Calculated properties

Task: estimate the r2SCAN+rVV10 result for (benzene)(1,3-cyclohexadiene)ruthenium adsorbed on bare Ru(0001) (coverage 0.99 per nm², intact) (remark: partly dissociated, with a bond stretched by over 18%).
Answer: largest change in ruthenium-carbon bond length on adsorption 2.596 Å, maximum adsorption-induced C–C bond length change 0.068 Å and largest change in carbon-hydrogen bond length on adsorption 0.017 Å